Computed values

With r²SCAN+rVV10, we obtain for trigonal ScCaNaBr6 (space group P312, trigonal) a formation energy per atom of -2.03 eV atom⁻¹.